| compound | case | theory | remark | result |
|---|---|---|---|---|
| vacuum-separated Hf$_{0.5}$Zr$_{0.5}$O$_2$ (101) slab containing 5 cation planes and constructed from the tetragonal structure (space group P42/nmc) | indexed on a 3.6 × 3.6 × 5.2 Å cell, Hf and Zr in alternate planes, bare | one-shot HSE06 on r²SCAN+rVV10 orbitals and geometries | this method missed its lab check; the k-mesh can miss a band edge | E$_{vac}$ − E$_{VBM}$(bulk) averaged over both surfaces 8.34 eV |
| unsupported 6-cation-layer (101) slab cleaved from ferroelectric o-ZrO$_2$ (Pca21) | polar axis c, with 1 × (F⁻ added on the positive face and O replaced by F on the negative face) per 37 Å² cell | r²SCAN+rVV10 | not checked against measurements; the k-mesh can miss a band edge | ionization potential of the positively poled surface 6.71 eV; ionization energy (IE) at the face with negative polarization charge 7.49 eV; P+ surface electron affinity 2.65 eV; electron affinity (negative polarization face) 3.42 eV; calculated energy band gap (counting any surface states) 4.1 eV |